Computed values

| Formula | Symmetry | System | Theory | Calculated direct band gap [eV] | lab value |
|---|---|---|---|---|---|
| GaInAs₂ | Cm | - | HISS | 1.096 | Ga0.5In0.5As (alloy, F-43m): band gap 0.72 eV (polycrystal, 300 K, direct, n = 5e16 to 2.5e18 cm-3, photoconductivity) |
| LaSc2F3At6 | Cm | - | optB88-vdW | 1.307 | - |
| InSc₂YN₄ | I4/mmm | - | PBEsol | 0.601 | - |
| Mg₃CdS₃Se | R3m | - | HSE06 | 3.257 | - |
| Zn₄MgSe₅ | I-4m2 | - | HSE06 | 2.599 | - |
| In₄CdP₄Se | R3m | +3.6% [1-100]/[11-20] shear strain | TASK | 1.406 | - |
| W₂MoN₆ | C222 | - | HSE06 | 1.535 | - |
| AlGaIn₂N₄ | P-42m | -3% (001) biaxial strain | HSE12s | 2.079 | - |